1. bare Ni(111), ordered monolayer of the carboxylic acid C13H23F3O2 (R-COOH → RCOO* + ½ H2, R = 12,12,12-trifluorododecyl), 4.81 molecules per nm², 1 per cell: r²SCAN+rVV10 on rev-vdW-DF2 geometries (remark: this kind of calculation missed its lab check; such changes were mostly too negative) work function shift ΔΦ on coating 0.18 eV
2. bare wurtzite ZnO(10-10), ordered monolayer of the sulfonic acid C4H10O3S (R-SO3H → RSO3* + H*, R = butyl, H* on a surface anion), 2.39 molecules per nm², 2 per cell: optB88-vdW on rev-vdW-DF2 geometries (remark: this kind of calculation missed its lab check; such changes were mostly too negative) ΔΦ (vacuum level shift, no band bending) 0.15 eV
3. bare rutile TiO2(110), ordered monolayer of the carboxylic acid C19H38O2 (R-COOH → RCOO* + H*, R = octadecyl, H* on a surface anion), 5.23 molecules per nm², 2 per cell: optB88-vdW on rev-vdW-DF2 geometries (remark: this kind of calculation missed its lab check; sensitive to the slab's thickness; such changes were mostly too negative; not every molecule is bonded to the surface; protons moved, so the layer isn't quite the equation's product) ΔΦ (vacuum level shift, no band bending) -2.09 eV
4. clean NiAl(110) surface, ordered monolayer of the phosphonic acid C2H7O3P (R-PO(OH)2 → RPO3H* + ½ H2, R = ethyl), 4.33 molecules per nm², 1 per cell: rev-vdW-DF2 (remark: this kind of calculation missed its lab check; such changes were mostly too negative) work function shift ΔΦ on coating -1.96 eV
5. bare Au(111), ordered monolayer of the phosphonic acid C10H6F17O3P (R-PO(OH)2 → RPO3* + H2, R = 1H,1H,2H,2H-perfluorodecyl), 2.75 molecules per nm², 1 per cell: rev-vdW-DF2 (remark: this kind of calculation missed its lab check; such changes were mostly too negative; without the herringbone reconstruction) work function shift ΔΦ on coating 1.82 eV
6. pristine Ta(110), ordered monolayer of the carboxylic acid C13H10O2 (R-COOH → RCOO* + ½ H2, R = biphenyl-4-yl), 5.21 molecules per nm², 2 per cell: BEEF-vdW on rev-vdW-DF2 geometries (remark: this kind of calculation missed its lab check; such changes were mostly too negative; a carboxylate has bent over, and binds through its carbon too) work function shift ΔΦ on coating -1.43 eV
7. clean RuAl(110) surface, ordered monolayer of the carboxylic acid C7H6O2 (R-COOH → RCOO* + ½ H2, R = phenyl), 3.19 molecules per nm², 2 per cell: r²SCAN+rVV10 on rev-vdW-DF2 geometries (remark: this kind of calculation missed its lab check; r2SCAN+rVV10's magnetism here may be an artefact; such changes were mostly too negative; a carboxylate has bent over, and binds through its carbon too; a ring has leant over, and binds through its carbons) work function shift ΔΦ on coating -1.17 eV
8. bare GaN(10-10), ordered monolayer of the carboxylic acid C12H24O3 (R-COOH → RCOO* + H*, R = 11-hydroxyundecyl, H* on a surface anion), 3.04 molecules per nm², 1 per cell: rev-vdW-DF2 (remark: this kind of calculation missed its lab check; such changes were mostly too negative) ΔΦ (vacuum level shift, no band bending) -1.07 eV